First-principles data

We ran PBEsol on La4Pd3Rh (space group P-1) (+2% biaxial strain in the (001) plane, other dimensions held) and found that its density of states within about 0.4 eV of the Fermi level is 0.706 states/eV per atom, its energy relative to the unstrained cell is 9.773 meV/atom and its mean in-plane stress, positive in tension is 3.078 GPa. We ran r2SCAN on CaPbSeS (space group P4mm) and found that its electron effective mass is 0.16 electron masses. We ran r2SCAN on Ag3Ru4 (space group R-3m) (+2% biaxial strain in the (0001) plane) and found that its lattice constant a is 2.800 Å, its lattice constant c is 48.19 Å, its density is 11.08 g/cm³, its mean distance to the nearest neighbour is 2.650 Å, its shortest distance from Ru to its first shell of neighbours is 2.538 Å and its longest distance from Ru to its first shell of neighbours is 2.916 Å. When RbTaP2O8 (space group C2/m) (+1% uniaxial strain along [001]) is calculated with HSE06 (remark: doubtful), the electron effective mass is 1.11 electron masses. When RuCu2O5 (space group I4mm) (-2.4% biaxial strain in the (001) plane) is calculated with r2SCAN+D3(BJ), the density of states within about 0.2 eV of the Fermi level is 0.209 states/eV per atom, the energy relative to the unstrained cell is 14.98 meV/atom and the mean in-plane stress, positive in tension is -6.217 GPa. We ran PBEsol on CaInSn (space group P6_3/mmc) (at 2 GPa) and found that its density of states within about 0.2 eV of the Fermi level is 0.342 states/eV per atom. We ran HSE06 on CaFeNiSi2 (space group I-4m2) (-3% biaxial strain in the (001) plane) and found that its density of states within about 0.2 eV of the Fermi level is 0.241 states/eV per atom, its energy relative to the unstrained cell is 24.17 meV/atom and its mean in-plane stress, positive in tension is -8.851 GPa. When PtCoO2 (space group R-3m) (-1.5% uniaxial strain along [0001]) is calculated with PBEsol, the volume is 10.0 Å³ per atom. When BaLuTe2Br (space group P4/mmm) is calculated with PBEsol, the bulk modulus is 41 GPa. We ran OFR2 on UCo2 (space group Fd-3m) and found that its magnetic moment is 0.00 μB per atom. When Ga4AlN2As3 (space group R3m) (-1% biaxial strain in the (0001) plane) is calculated with PBEsol, the calculated band gap is 0.00 eV. When Sc5C3N (space group P6_3mc) is calculated with r2SCAN, the bulk modulus is 125 GPa. When CuMnO2 (space group P-1) (-2% biaxial strain in the (001) plane) is calculated with LDA, the magnetic moment is 0.00 μB per atom. When Fe2Co2Al (space group R-3m) is calculated with PET-OMat-S (machine-learned potential), the shear modulus (Hill average) is 85.54 GPa, the Young's modulus (Hill average) is 219.0 GPa, the elastic constant C11 is 321.7 GPa, the elastic constant C12 is 104.8 GPa, the elastic constant C13 is 77.76 GPa and the elastic constant C33 is 329.7 GPa. We ran PBEsol+DMFT on PtNi7 (space group P-6m2) (+2.4% biaxial strain in the (0001) plane) and found that its calculated band gap is 0.00 eV. We ran SevenNet-l3i5 (machine-learned potential) on Y2MnPd4As3 (space group P-4m2) and found that its shear modulus (Hill average) is 18.23 GPa, its Young's modulus (Hill average) is 51.57 GPa, its elastic constant C11 is 126.5 GPa, its elastic constant C12 is 76.43 GPa, its elastic constant C13 is 86.44 GPa and its elastic constant C33 is 163.8 GPa. We ran WC on AgAuCaO2 (space group C2/c) (remark: doubtful: it includes the strain energy of another functional's geometry) and found that its formation energy is -1.23 eV per atom. When HgMg3S3Te (space group R3m) (on the lattice of HgCd3S3Te) is calculated with r2SCAN, the mean distance to the nearest neighbour is 2.577 Å and the mean distance from the Mg site to its 4 nearest neighbours is 2.591 Å. When BaSrScBiO6 (space group R3) is calculated with GW (G0W0 from r2SCAN), the calculated smallest direct gap is 4.196 eV. When RbKBa2P2 (space group P-4m2) is calculated with PBEsol, the formation energy is -0.66 eV per atom. Experiment gives unstrained Si2Te3 (P-31c) a band gap of 2.2 eV. We ran OFR2 on Si2Te3 (space group P-31m) (+2.25% shear strain between [1-100] and [11-20]) and found that its calculated band gap is 0.00 eV. We ran PBEsol on B2 PdIn (+2.4% biaxial strain in the (110) plane) and found that its reflectance at 589 nm is 51.60 %, its refractive index at 589 nm is 1.826, its extinction coefficient at 589 nm is 2.665 and its extinction coefficient at 193 nm is 2.196. When C18H4F4N4O4 (space group P-1) is calculated with HSE06+D3 (remark: doubtful), the electron effective mass is 3.97 electron masses. When GaInB6N8 (space group Pmm2) (at 1 GPa) is calculated with HSE06, the calculated band gap is 1.78 eV.